formula  space group  case  method  remark  result
perovskite Ti$_3$AlC  -  at the r2SCAN equilibrium geometry  r2SCAN  the lattice has imaginary phonons at 295 K in one or more functionals  areal ballistic conductance for transport normal to the (001) plane 0.482 ×10¹⁵ S/m²; areal ballistic conductance for transport normal to the (110) plane 0.443 ×10¹⁵ S/m²; areal ballistic conductance for transport normal to the (111) plane 0.444 ×10¹⁵ S/m²
Ba1 Sn1  No. 63  geometry optimized at the r²SCAN level, axis convention c < a < b  r2SCAN  -  areal ballistic conductance for transport normal to the (111) plane 0.109 ×10¹⁵ S/m²
CsCl-type LiAg  Pm-3m  r2SCAN structure  HSE06  -  areal ballistic conductance for transport normal to the (001) plane 0.780 ×10¹⁵ S/m²; areal ballistic conductance for transport normal to the (110) plane 0.754 ×10¹⁵ S/m²; areal ballistic conductance for transport normal to the (111) plane 0.813 ×10¹⁵ S/m²
Ge1 Mg1 Ni1  No. 62  r2SCAN-optimized geometry with lattice parameters b < a < c  r2SCAN  -  areal ballistic conductance for transport normal to the (111) plane 0.590 ×10¹⁵ S/m²